Relaxed structures from a DFT study of the aqueous equilibrium [Cu(H2O)6]²⁺ + C8H4O4²⁻ ⇌ [Cu(C8H4O4)(H2O)4] + 2 H2O; ligand, in any protonation state: phthalate

They can include metastable forms and fragments. Learned potentials proposed many of the starting structures.

A dissolved species (8 C, 1 Cu, 14 H and 9 O atoms, doublet), relaxed in B3LYP-D4 in a continuum of water:
32
pbc="F F F"
Cu 0.852 1.943 -0.381
O -0.265 -1.3 -2.047
C -1.267 -1.08 -1.312
O -2.157 -0.213 -1.538
C -1.391 -1.948 -0.074
C -2.289 -3.021 -0.06
C -2.344 -3.884 1.041
C -1.494 -3.686 2.134
C -0.592 -2.62 2.127
C -0.543 -1.742 1.036
C 0.386 -0.564 1.055
O -0.089 0.491 0.505
O 1.521 -0.643 1.577
H -2.94 -3.19 -0.921
H -3.05 -4.717 1.04
H -1.537 -4.359 2.993
H 0.067 -2.449 2.981
O 2.488 1.684 0.808
O 1.72 3.465 -1.421
O -0.855 2.177 -1.503
O 0.037 3.559 1.131
O 1.708 0.561 -2.087
H 0.741 3.968 1.658
H 1.014 -0.143 -2.141
H 2.284 3.11 -2.129
H 2.308 0.779 1.205
H -1.36 1.321 -1.591
H -0.672 2.472 -2.409
H 3.309 1.601 0.296
H -0.401 4.302 0.688
H 2.303 4.024 -0.88
H 2.506 0.102 -1.782

A dissolved species (8 C, 1 Cu, 10 H and 7 O atoms, doublet), relaxed in B3LYP-D4 in a continuum of water:
26
pbc="F F F"
Cu 1.757 0.581 0.783
O 1.621 -1.349 0.88
C 0.572 -2.059 0.642
O 0.565 -3.292 0.779
C -0.668 -1.372 0.118
C -1.212 -1.887 -1.069
C -2.342 -1.312 -1.651
C -2.974 -0.236 -1.02
C -2.47 0.252 0.185
C -1.306 -0.288 0.755
C -0.839 0.339 2.048
O 0.364 0.796 2.115
O -1.64 0.447 2.989
H -0.728 -2.742 -1.547
H -2.733 -1.709 -2.59
H -3.866 0.216 -1.46
H -2.975 1.077 0.693
O 3.583 0.341 -0.105
O 2.279 2.528 1.105
O 0.825 1.168 -1.235
H 0.645 0.372 -1.76
H 1.534 3.049 1.45
H 3.821 1.023 -0.755
H 3.654 -0.506 -0.576
H 2.586 3.005 0.316
H -0.053 1.557 -1.091

A dissolved species (8 C, 1 Cu, 8 H and 6 O atoms, doublet), relaxed in B3LYP-D4 in a continuum of water:
23
pbc="F F F"
Cu -0.146 0.071 2.086
O 0.473 -1.682 1.593
C 0.755 -2.002 0.372
O 1.172 -3.126 0.065
C 0.505 -0.979 -0.713
C -0.283 -1.397 -1.798
C -0.571 -0.53 -2.852
C -0.03 0.759 -2.858
C 0.793 1.17 -1.81
C 1.051 0.324 -0.719
C 1.957 0.872 0.36
O 1.535 0.856 1.582
O 3.05 1.361 0.047
H -0.681 -2.413 -1.802
H -1.208 -0.866 -3.673
H -0.24 1.442 -3.684
H 1.239 2.167 -1.824
O -0.779 1.858 2.737
O -1.838 -0.735 2.795
H -1.732 2.038 2.665
H -0.327 2.604 2.306
H -2.05 -1.595 2.392
H -2.646 -0.197 2.731

A dissolved species (8 C, 1 Cu, 12 H and 8 O atoms, doublet), relaxed in B3LYP-D4 in a continuum of water:
29
pbc="F F F"
Cu -1.166 -0.17 -1.528
O -0.92 -1.055 0.229
C -0.848 -0.272 1.256
O -1.841 0.237 1.806
C 0.528 0.021 1.793
C 0.74 -0.011 3.177
C 2.011 0.224 3.707
C 3.082 0.504 2.853
C 2.88 0.54 1.471
C 1.609 0.307 0.93
C 1.42 0.389 -0.562
O 0.356 0.987 -0.985
O 2.276 -0.11 -1.315
H -0.098 -0.24 3.84
H 2.164 0.189 4.788
H 4.076 0.695 3.262
H 3.71 0.769 0.8
O -2.651 -1.481 -2.016
O 0.341 -1.509 -2.816
O -1.456 0.777 -3.319
O -2.774 1.338 -0.626
H -3.153 -1.764 -1.233
H -3.308 -1.106 -2.627
H 0.346 -2.437 -2.535
H 1.186 -1.139 -2.485
H -1.282 1.732 -3.261
H -0.821 0.44 -3.974
H -2.744 1.041 0.307
H -3.662 1.105 -0.936

A dissolved species with 12 outer waters (8 C, 1 Cu, 38 H and 21 O atoms, doublet), relaxed in B3LYP-D4 in a continuum of water:
68
pbc="F F F"
Cu 0.681 1.102 0.386
O -1.087 -1.962 -1.228
C -1.916 -1.691 -0.322
O -2.759 -0.744 -0.382
C -1.915 -2.591 0.893
C -2.919 -3.555 1.026
C -2.876 -4.476 2.079
C -1.825 -4.446 3
C -0.821 -3.483 2.876
C -0.866 -2.546 1.835
C 0.153 -1.455 1.765
O -0.291 -0.341 1.311
O 1.329 -1.632 2.159
H -3.728 -3.597 0.294
H -3.666 -5.225 2.174
H -1.791 -5.166 3.821
H -0.007 -3.435 3.602
O 2.303 0.787 1.544
O 1.502 2.719 -0.457
O -1.014 1.441 -0.726
O -0.3 2.811 2.087
O 1.279 -0.41 -1.294
H -0.915 2.243 2.602
H 0.505 -1.006 -1.318
H 2.289 2.522 -1.033
H 2.147 -0.135 1.878
H -1.673 0.712 -0.64
H -0.781 1.491 -1.695
H 3.142 0.75 1.009
H -0.886 3.315 1.48
H 1.827 3.305 0.275
H 2.06 -0.991 -1.13
O 3.559 -1.892 -0.876
H 4.032 -1.124 -0.49
H 3.399 -2.517 -0.133
O -4.104 -0.102 -2.692
H -3.644 -0.291 -1.839
H -4.228 0.859 -2.701
O 4.488 0.594 -0.014
H 4.277 1.159 -0.799
H 5.361 0.872 0.299
O 2.229 1.119 -4.137
H 2.358 1.6 -4.968
H 1.282 1.271 -3.893
O 2.043 4.167 1.773
H 1.249 3.71 2.136
H 2.793 3.794 2.262
O -0.383 1.475 -3.336
H -0.855 2.159 -3.836
H -0.838 0.612 -3.564
O -1.99 0.871 3.177
H -1.413 0.336 2.596
H -2.863 0.8 2.725
O -4.233 0.307 1.643
H -3.711 -0.121 0.917
H -4.673 1.06 1.222
O 3.585 2.135 -2.057
H 4.098 2.9 -2.358
H 3.143 1.76 -2.87
O 2.862 -3.661 1.162
H 3.557 -3.882 1.8
H 2.278 -3.02 1.631
O -1.603 -0.868 -3.703
H -1.37 -1.277 -2.832
H -2.538 -0.596 -3.565
O -1.996 3.867 0.144
H -1.72 3.032 -0.3
H -1.612 4.576 -0.394

A dissolved species with 12 outer waters (8 C, 1 Cu, 34 H and 19 O atoms, doublet), relaxed in B3LYP-D4 in a continuum of water:
62
pbc="F F F"
Cu 0.65 0.102 1.471
O 0.461 -1.809 1.861
C -0.421 -2.638 1.449
O -0.283 -3.873 1.59
C -1.64 -2.127 0.725
C -2.05 -2.856 -0.403
C -3.136 -2.445 -1.173
C -3.863 -1.313 -0.792
C -3.502 -0.614 0.359
C -2.382 -0.994 1.116
C -2.121 -0.161 2.35
O -1 0.45 2.482
O -3.049 -0.048 3.172
H -1.488 -3.748 -0.684
H -3.419 -3.011 -2.063
H -4.721 -0.983 -1.382
H -4.089 0.249 0.677
O 2.549 -0.31 0.939
O 1.172 2.051 1.628
O -0.034 0.407 -0.652
H -0.127 -0.398 -1.209
H 0.436 2.687 1.429
H 2.974 0.449 0.474
H 2.57 -1.093 0.317
H 1.912 2.266 1.013
H -0.858 0.952 -0.74
O -0.542 3.328 -3.033
H 0.304 2.849 -2.857
H -0.32 4.268 -2.963
O 3.237 2.093 -0.155
H 4.053 2.609 -0.234
H 2.803 2.081 -1.048
O 2.259 -4.636 0.901
H 1.369 -4.403 1.265
H 2.858 -4.605 1.662
O 1.639 1.789 -2.298
H 1.932 1.104 -2.942
H 1.046 1.287 -1.679
O -3.735 2.073 4.771
H -3.74 1.794 5.699
H -3.495 1.262 4.261
O -1.226 2.869 3.851
H -2.113 2.773 4.266
H -1.055 1.971 3.488
O 2.269 -0.468 -3.825
H 2.12 -0.492 -4.783
H 1.518 -0.972 -3.422
O 2.48 -2.415 -0.68
H 2.506 -3.255 -0.157
H 3.22 -2.423 -1.331
O -1.985 2.275 -0.879
H -1.72 2.803 -0.094
H -1.546 2.724 -1.638
O 0.417 -1.739 -2.272
H 1.097 -2.128 -1.661
H -0.179 -2.462 -2.512
O 4.268 -2.066 -2.736
H 3.649 -1.452 -3.2
H 5.033 -1.521 -2.499
O -0.962 3.693 1.31
H -1.198 3.554 2.265
H -0.801 4.643 1.205
